At the HSE06 on r²SCAN geometries level, an In atom (bonded to 5 O; to 6 O without the defect; 2.89 Å from the defect) at interstitial H (charge -1; as a hydroxyl; nearest metals Ga at 2.5 Å, Ga at 2.6 Å, Ga at 2.6 Å, In at 2.8 Å and In at 2.8 Å) in amorphous In-Ga-Zn oxide (In:Ga:Zn = 3:2:1) (remark: such values missed their lab check, which had only other elements; a learned potential made the glass; it may ionize in a larger cell; metals trap two of the electrons, and in HSE06 such forms are almost never as stable as charge +1; includes a lasting rearrangement of the glass) shows a quadrupole coupling constant C_Q of ¹¹⁵In of 184 MHz. According to r2SCAN, an In atom (bonded to 6 O; 3.78 Å from the defect) at interstitial H (charge -1; as a hydroxyl; nearest metals Ga at 2.5 Å, In at 2.6 Å, In at 2.7 Å, Ga at 2.8 Å and In at 3.5 Å) in amorphous oxide of In and Ga in the atomic ratio 2:1 (remark: such values missed their lab check, which had only other elements; a learned potential made the glass; it may ionize in a larger cell; metals trap two of the electrons, and in HSE06 such forms are almost never as stable as charge +1) has a quadrupole coupling constant C_Q of ¹¹⁵In of -160 MHz and an EFG tensor asymmetry of 0.40.